Au2PbSb2 [C2/m] was studied in HSE06, where its volume equals 25.1 Å^3/atom.